Within hybrid DFT (HSE06), Pb2BiNbO6 (space group C2/m, #12) is found to have a ⟨dNN⟩ (Pb site, 5-fold coordination) of 2.566 angstrom.